{"compound": "cubic barium tin oxide", "system": "neutral tin monovacancy (V(Sn)), 40-atom supercell, referenced to the pure elements", "method": "GGA-PBE", "defect formation enthalpy ΔHf [eV]": 9.6}
{"compound": "AlInScN3", "space_group": "P3m1, trigonal", "system": "neutral nitrogen monovacancy (V(N)) (next to 3 In and 3 Sc), -1.5% biaxial (0001) strain, 24-atom supercell, elemental reference states", "method": "GGA-PBE", "remark": "doubtful: it includes the strain energy of another functional's geometry", "defect formation enthalpy ΔHf [eV]": 2.3}
{"compound": "tetragonal CsAuCl3 perovskite", "space_group": "I4/mmm", "system": "neutral Au vacancy (2-fold site), 30-atom cell, from the pure elements", "method": "GGA-PBEsol", "defect formation enthalpy ΔHf [eV]": 1.0}
{"compound": "ordered PtGe0.25Si0.75", "space_group": "Pm, monoclinic", "system": "neutral silicon-on-platinum antisite (Si(Pt)) (site 4 of 4), 32-atom supercell, referenced to the pure elements", "method": "r²SCAN", "defect formation enthalpy ΔHf [eV]": 3.2}
{"compound": "Al2GaAs3", "space_group": "P3m1, trigonal", "system": "neutral aluminum self-interstitial (Al(i)), 36-atom supercell, referenced to the pure elements", "method": "PET-OMat-S (machine-learned potential)", "defect formation enthalpy ΔHf [eV]": 2.6}
{"compound": "CuLiO", "space_group": "Cmme, orthorhombic", "system": "neutral lithium-on-copper antisite (Li(Cu)), 24-atom supercell, referenced to the pure elements", "method": "MACE-MPA-0 (machine-learned potential)", "defect formation enthalpy ΔHf [eV]": -1.5}
{"compound": "ordered In0.4Ga0.2Al0.4N", "space_group": "R3m, rhombohedral", "system": "neutral aluminum-on-indium antisite (Al(In)) (site 1 of 2), 30-atom supercell, referenced to the pure elements", "method": "AM05", "defect formation enthalpy ΔHf [eV]": -3.3}
{"compound": "ordered Ga0.875Al0.125As", "space_group": "Pm, monoclinic", "system": "neutral arsenic monovacancy (V(As)) (site 5 of 6), 32-atom supercell, referenced to the pure elements", "method": "GGA-PBEsol", "defect formation enthalpy ΔHf [eV]": 3.1}
{"compound": "chalcopyrite lithium indium telluride", "system": "neutral hydrogen interstitial (H(i)), 32-atom supercell, referenced to the pure elements", "method": "LDA", "remark": "doubtful: it includes the strain energy of another functional's geometry", "defect formation enthalpy ΔHf [eV]": 1.5}
{"compound": "C49 hafnium disilicide", "system": "neutral hafnium monovacancy (V(Hf)), 30-atom simulation cell, Hf-rich chemical potentials", "method": "WC", "remark": "doubtful: it includes the strain energy of another functional's geometry", "defect formation enthalpy ΔHf [eV]": 3.1}
{"compound": "Cr2WP3", "space_group": "P-6m2, hexagonal", "system": "neutral phosphorus-on-chromium antisite (P(Cr)), 24-atom supercell, referenced to the pure elements", "method": "PET-OMat-S (machine-learned potential)", "defect formation enthalpy ΔHf [eV]": 3.4}
{"compound": "CuBa2HgO4", "space_group": "P4/mmm, tetragonal", "system": "neutral oxygen monovacancy (V(O)) (5-fold site), 32-atom supercell, referenced to the pure elements", "method": "MACE-MPA-0 (machine-learned potential)", "defect formation enthalpy ΔHf [eV]": 2.5}
{"compound": "AlGaInP3", "space_group": "Imm2, orthorhombic", "system": "neutral indium monovacancy (V(In)), 30-atom supercell, referenced to the pure elements", "method": "r²SCAN", "remark": "doubtful: it includes the strain energy of another functional's geometry", "defect formation enthalpy ΔHf [eV]": 4.3}
{"compound": "ordered Zr0.75Ti0.25O2", "space_group": "I-42m, tetragonal", "system": "neutral oxygen self-interstitial (O(i)), 24-atom supercell, referenced to the pure elements", "method": "r²SCAN", "remark": "doubtful: it includes the strain energy of another functional's geometry", "defect formation enthalpy ΔHf [eV]": 2.0}
{"compound": "NaSbTe2", "space_group": "R-3m, rhombohedral", "system": "neutral tellurium-on-sodium antisite (Te(Na)), 28-atom supercell, referenced to the pure elements", "method": "MACE-MPA-0+D3(BJ) (machine-learned potential)", "defect formation enthalpy ΔHf [eV]": 1.9}
{"compound": "spinel CdIn2O4", "space_group": "Fd-3m", "system": "neutral H interstitial, 28-atom cell, from the pure elements", "method": "r²SCAN", "remark": "doubtful", "defect formation enthalpy ΔHf [eV]": 0.9}
{"compound": "GaInBP3", "space_group": "P3m1, trigonal", "system": "neutral boron monovacancy (V(B)), 24-atom supercell, referenced to the pure elements", "method": "GGA-PBEsol", "remark": "doubtful", "defect formation enthalpy ΔHf [eV]": 0.9}
{"compound": "ScTaC2", "space_group": "R-3m", "system": "neutral Ta-on-Sc antisite, 28-atom cell, from the pure elements", "method": "PW91", "remark": "doubtful: it includes the strain energy of another functional's geometry", "defect formation enthalpy ΔHf [eV]": -0.3}
{"compound": "3C-silicon carbide", "space_group": "F-43m, cubic", "system": "neutral silicon-on-carbon antisite (Si(C)), 54-atom simulation cell, Si-rich chemical potentials", "method": "LDA", "remark": "doubtful: it includes the strain energy of another functional's geometry", "defect formation enthalpy ΔHf [eV]": 3.6}
{"compound": "ordered Hf0.75Zr0.25O2", "space_group": "P-4m2, tetragonal", "system": "neutral hafnium monovacancy (V(Hf)) (site 1 of 2), 48-atom supercell, referenced to the pure elements", "method": "MACE-MPA-0 (machine-learned potential)", "defect formation enthalpy ΔHf [eV]": 16.0}
{"compound": "SnSi3C4", "space_group": "P3m1", "system": "neutral C vacancy (site 2 of 4), 32-atom cell, from the pure elements", "method": "GGA-PBEsol", "defect formation enthalpy ΔHf [eV]": 0.1}
{"compound": "Ga8Se5S3", "space_group": "Cm", "system": "neutral S interstitial, 32-atom cell, from the pure elements", "method": "r²SCAN+D3(BJ)", "remark": "doubtful: it includes the strain energy of another functional's geometry", "defect formation enthalpy ΔHf [eV]": 0.4}
{"compound": "ordered Sc0.5Al0.5N", "space_group": "P-4m2, tetragonal", "system": "neutral aluminum monovacancy (V(Al)), 32-atom supercell, referenced to the pure elements", "method": "r²SCAN", "remark": "doubtful: it includes the strain energy of another functional's geometry", "defect formation enthalpy ΔHf [eV]": 8.7}
{"compound": "ordered BeZn0.5Cd1.5Te3", "space_group": "P1, triclinic", "system": "neutral tellurium monovacancy (V(Te)) (site 4 of 6), 36-atom supercell, referenced to the pure elements", "method": "GGA-PBEsol", "defect formation enthalpy ΔHf [eV]": 2.9}
{"compound": "ordered Sc2S1.5Se1.5", "system": "neutral sulfur monovacancy (V(S)) (3-fold site) in a sheet, 20-atom supercell, referenced to the pure elements", "method": "r²SCAN", "remark": "doubtful: it includes the strain energy of another functional's geometry", "defect formation enthalpy ΔHf [eV]": 4.2}
{"compound": "ordered WSe1.5Te0.5", "space_group": "P3m1, trigonal", "system": "neutral tellurium monovacancy (V(Te)), 24-atom supercell, referenced to the pure elements", "method": "SCAN", "remark": "doubtful: it includes the strain energy of another functional's geometry", "defect formation enthalpy ΔHf [eV]": 2.1}
{"compound": "Si2CGe", "space_group": "P3m1, trigonal", "system": "neutral silicon monovacancy (V(Si)) (next to 4 Ge), 32-atom supercell, referenced to the pure elements", "method": "GGA-PBE", "remark": "doubtful: it includes the strain energy of another functional's geometry", "defect formation enthalpy ΔHf [eV]": -2.2}
{"compound": "In6PAs3Sb2", "space_group": "P3m1", "system": "neutral As interstitial, 36-atom cell, from the pure elements", "method": "LDA", "remark": "doubtful: it includes the strain energy of another functional's geometry", "defect formation enthalpy ΔHf [eV]": -0.4}
{"compound": "MoSi4C5", "space_group": "P3m1, trigonal", "system": "neutral molybdenum monovacancy (V(Mo)), 40-atom supercell, referenced to the pure elements", "method": "r²SCAN", "defect formation enthalpy ΔHf [eV]": 2.5}
{"compound": "LaAs3O9", "space_group": "C222_1, orthorhombic", "system": "neutral oxygen monovacancy (V(O)) (site 5 of 5), 26-atom supercell, referenced to the pure elements", "method": "GGA-PBEsol", "defect formation enthalpy ΔHf [eV]": 1.1}
{"compound": "ordered Ga0.5Al0.5P", "space_group": "P-4m2, tetragonal", "system": "neutral phosphorus monovacancy (V(P)) (next to 4 Al), 32-atom supercell, referenced to the pure elements", "method": "LDA", "defect formation enthalpy ΔHf [eV]": 4.1}
{"compound": "Bi2Sb2SeS3Te2", "system": "neutral Te vacancy (next to 2 Bi and 4 Sb) in a sheet, 20-atom cell, from the pure elements", "method": "GGA-PBE", "remark": "doubtful", "defect formation enthalpy ΔHf [eV]": 1.5}